Formula  Symmetry  Method  Elastic stiffness C11 [GPa]  Elastic stiffness C12 [GPa]  Elastic stiffness C13 [GPa]  Elastic stiffness C22 [GPa]  Elastic stiffness C23 [GPa]  Elastic stiffness C33 [GPa]
BiSb₃O₉  P2₁/m  DFT-r2SCAN  257  67.4  123  326  37.2  240